Q: What does mBEEF give for YBi₃O₄Se₂ (No. 38)?
A: The formation energy is -1.55 eV/atom.

Q: What does DFT (PBEsol) give for AgCu₅ (No. 123) (uniaxially strained by -1.5% along [110])?
A: The lowest optical phonon frequency at Γ (imaginary shown as negative) is 77.64 1/cm.

Task: estimate the DFT (PBEsol) result for Mg₂ScPd₃ (No. 123) (uniaxially strained by +3% along [110]).
Answer: lowest optical phonon frequency at Γ (imaginary shown as negative) 87.21 1/cm

Task: estimate the HSE06 hybrid DFT result for SrBeSbH (No. 156) (uniaxially strained by +1.5% along [0001]).
Answer: ⟨ε_⊥⟩ -0.214 %